When the (0 0 1) face of Pd5Al2 (C2/c) (t_film = 3.6 Å) is calculated with HSE06 (remark: doubtful: it includes the strain energy of another functional's geometry), the specific surface energy is 1.57 J/m^2.
When the (10-10) surface of wurtzite LiBr (P63mc) (10.7 Å film) is calculated with LDA (remark: doubtful: it includes the strain energy of another functional's geometry), the specific surface energy is 0.26 J/m^2.
When the (11-20) surface of BaPt (P63/mmc) (12.5 Å film) is calculated with HSE06 (remark: doubtful: it includes the strain energy of another functional's geometry), the specific surface energy is 0.64 J/m^2.
We ran HSE06 on the (010) surface of BaCu2Ga5 (Immm) (10.6 Å film) (remark: doubtful: it includes the strain energy of another functional's geometry) and found that its specific surface energy is 0.92 J/m^2.
When the (10-10) face of Hf3IrAl3Si2 (P-62m) (t_film = 17.0 Å) is calculated with optB88-vdW (remark: doubtful: it includes the strain energy of another functional's geometry), the specific surface energy is 1.54 J/m^2.
When the (1 0 0) face of Y4Ru3Ni (I4/mmm) (t_film = 7.1 Å) is calculated with PBEsol, the specific surface energy is 1.68 J/m^2.
We ran WC on the (0 0 1) face of MgY2F8 (C2/m) (t_film = 12.9 Å) (remark: doubtful: it includes the strain energy of another functional's geometry) and found that its specific surface energy is 0.68 J/m^2.
When the (1 1 1) face of Rb2MnI6 (Fm-3m) (t_film = 19.2 Å) is calculated with PBEsol, the specific surface energy is 0.08 J/m^2.
We ran PET-OMat-S (machine-learned potential) on the (11-20) face of IrRhCoCu (P3m1) (t_film = 7.9 Å) and found that its specific surface energy is 2.29 J/m^2.
When the (0 1 0) face of InGeTe3 (P2_1/m) (t_film = 10.6 Å) is calculated with LDA, the specific surface energy is 0.44 J/m^2.
When the (1 1 0) face of AgCuSn (F-43m) (t_film = 4.3 Å) is calculated with PBEsol, the specific surface energy is 0.97 J/m^2.
When the (0 0 1) face of AgCu (Cmmm) (t_film = 12.4 Å) is calculated with HSE06 (remark: doubtful: it includes the strain energy of another functional's geometry), the specific surface energy is 1.14 J/m^2.
We ran PBEsol on the (1 0 0) face of CaPd2In7 (I4/mmm) (t_film = 9.2 Å) and found that its specific surface energy is 0.84 J/m^2.
When the (0 0 1) face of MoCoGe (Pnma) (t_film = 10.4 Å) is calculated with r2SCAN, the specific surface energy is 2.39 J/m^2.
When the (11-20) face of zinc cyanamide (ZnCN2) (R-3m) (t_film = 9.7 Å) is calculated with r2SCAN, the specific surface energy is 0.51 J/m^2.
When the (110) surface of ScCu2Al (Fm-3m) (8.7 Å film) is calculated with MACE-MPA-0 (machine-learned potential), the specific surface energy is 1.42 J/m^2.
When the (0 1 0) face of Sc2TiRu3Si3 (Amm2) (t_film = 5.8 Å) is calculated with PBEsol, the specific surface energy is 2.42 J/m^2.
When the (1 1 0) face of ZrRuIn (Cmcm) (t_film = 8.1 Å) is calculated with r2SCAN+SOC (remark: doubtful: it includes the strain energy of another functional's geometry), the specific surface energy is 1.72 J/m^2.
We ran PBEsol on the (0 1 0) face of K2HgCl4 (C2/m) (t_film = 10.4 Å) and found that its specific surface energy is 0.10 J/m^2.
We ran r2SCAN on the (100) surface of In3PAs2 (Imm2) (6.4 Å film) and found that its specific surface energy is 0.66 J/m^2.
When the (0 1 0) face of W6Mo (Fmmm) (t_film = 8.9 Å) is calculated with HSE06 (remark: doubtful: it includes the strain energy of another functional's geometry), the specific surface energy is 3.76 J/m^2.
We ran r2SCAN on the (0 1 0) face of SrH2PbO2Br2 (Cm) (t_film = 4.0 Å) and found that its specific surface energy is 0.32 J/m^2.
We ran r2SCAN+SOC on the (10-10) surface of WRh3 (P63/mmc) (4.7 Å film) (remark: doubtful: it includes the strain energy of another functional's geometry) and found that its specific surface energy is 2.58 J/m^2.
When the (0 1 0) face of vanadium dioxide (VO2) (P-1) (t_film = 5.0 Å) is calculated with r2SCAN, the specific surface energy is 0.58 J/m^2.